{"formula": "ordered Hg0.25Zn0.75S", "sg": "P3m1", "case": "under biaxial strain of -2% in the (0001) plane", "xc": "r2SCAN", "remark": "doubtful", "one-third of the trace of the high-frequency dielectric tensor": 6.187, "mean long-wavelength refractive index": 2.487}
{"formula": "Ba2AgCd4Al3", "sg": "P-4m2", "xc": "HSEsol", "average volume per atom [A^3/atom]": 25.4}
{"formula": "Ag3Pd2Sn", "sg": "C2", "case": "at 10 GPa", "xc": "PBEsol", "average volume per atom [A^3/atom]": 15.6}
{"formula": "GaAs3Sb4Se4Te8", "sg": "Pm", "xc": "rev-vdW-DF2", "calculated band-gap energy [eV]": 0.00}